DFT results

We ran r2SCAN, of the electrons alone, at long wavelengths on La2Sr2O5 in Cmce, #64 and found that its double refraction is 0.074 and its optical index n is 2.056. When HfTiO4 in P21212 is calculated with r2SCAN, of the electrons alone, at long wavelengths, the double refraction is 0.125 and the optical index n is 2.350. Experimentally, HfTiO4 (orthorhombic, Pbcn) has a refractive index of 2.08 (film, at 550 nm, as deposited, XPS Hf:Ti 0.48:0.52). When tetragonal gadolinium molybdate is calculated with HSE06, on the structure from r2SCAN, of the electrons alone, at long wavelengths, the double refraction is 0.046 and the optical index n is 1.770. Experiment gives Gd2Mo3O12 (orthorhombic, Pba2) a refractive index of 1.9102 (single crystal, at 532.1 nm, greatest principal value). We ran HSE06, of the electrons alone, at long wavelengths on CrLa2O6 in C2/c, #15 and found that its double refraction is 0.045 and its optical index n is 2.028. We ran r2SCAN, of the electrons alone, at long wavelengths on zircon-type hafnium silicate and found that its double refraction is 0.052 and its optical index n is 1.925. We ran HSE06, of the electrons alone, at long wavelengths on Ca2MoO4 in Pbca and found that its double refraction is 0.147 and its optical index n is 2.132. We ran r2SCAN, of the electrons alone, at long wavelengths on Zr3Ca2O8 in C2/m, #12 and found that its double refraction is 0.212 and its optical index n is 1.931. When dehydroxylated pyrophyllite (Al2Si4O11) is calculated with r2SCAN, of the electrons alone, at long wavelengths, the double refraction is 0.027 and the optical index n is 1.539. We ran HSE06, of the electrons alone, at long wavelengths on silver bismuth tungstate in C2/m, #12 and found that its double refraction is 0.110 and its optical index n is 2.148.